[OFR2] CaAgRbH₄ (I4mm): volume = 18.0 Å³/atom